Computed values

compound  space group  case  theory  remark  defect formation energy [eV]
K2FeCuC6N6  P-1, no. 2  neutral missing N atom (VN) (site 3 of 3), 32-atom supercell, elemental reference states  HSE06  doubtful: it includes the strain energy of another functional's geometry  4.20
Ti3Te2  I4/mmm, no. 139  neutral missing Ti atom (VTi) (10-fold site), supercell of 45 atoms, under titanium-rich conditions  r2SCAN+rVV10  -  2.48
Y2Ni4AlSi3  P-4m2  neutral Al-on-Y antisite, 30-atom cell, from the pure elements  MACE-MPA-0 (machine-learned potential)  -  3.01
NbWCN  Cm, no. 8  neutral missing W atom (VW) (site 2 of 2), 24-atom supercell, elemental reference states  HSE06  doubtful: it includes the strain energy of another functional's geometry  4.91
Mn3PtN  P-4m2, no. 115  neutral Pt-on-Mn antisite defect (PtMn) (site 2 of 2), 40-atom supercell, elemental reference states  r2SCAN+rVV10  -  1.01
Ba9In4N  P-1, no. 2  neutral missing Ba atom (VBa) (3-fold site), 28-atom supercell, elemental reference states  r2SCAN+SOC  doubtful: it includes the strain energy of another functional's geometry  1.62
Mg2BeCd3Te6  P3m1, no. 156  neutral Te-on-Be antisite defect (TeBe), 48-atom supercell, elemental reference states  HSE06  -  1.53
Ba2SrMg  P4mm, no. 99  neutral missing Ba atom (VBa) (12-fold site), 32-atom supercell, elemental reference states  PBEsol  -  0.85
CaMgZn2Al  I-4m2  neutral Mg interstitial, 25-atom cell, from the pure elements  vdW-DF2  doubtful: it includes the strain energy of another functional's geometry  2.29
SnGe9Si2  Cm, no. 8  neutral Si-on-Ge antisite defect (SiGe) (site 8 of 9), 36-atom supercell, elemental reference states  LDA  doubtful: it includes the strain energy of another functional's geometry  0.11
Ba2MgAu4Si3  P-4m2, no. 115  neutral Mg-on-Si antisite defect (MgSi) (4-fold site), 40-atom supercell, elemental reference states  r²SCAN  -  -0.18
NiAuIn4  P4/mmm, no. 123  neutral missing Ni atom (VNi), 24-atom supercell, elemental reference states  GAM  doubtful: it includes the strain energy of another functional's geometry  0.85
Hf4Al3  Cmmm, no. 65  neutral C in an interstitial position (C_i), supercell of 28 atoms, under aluminum-rich conditions  PET-OMAD-S (machine-learned potential)  -  0.99
MnFe5CoNi  Immm, no. 71  neutral H in an interstitial position (H_i), 32-atom supercell, elemental reference states  r²SCAN  -  0.40
Sr3Pd  Cmcm, no. 63  neutral O in an interstitial position (O_i), supercell of 24 atoms, under palladium-rich conditions  PBEsol  -  -4.72
SnPtSe4  P-3m1, no. 164  neutral missing Sn atom (VSn), 24-atom supercell, elemental reference states  PET-MAD-S 1.6 (machine-learned potential)  doubtful: it includes the strain energy of another functional's geometry  3.25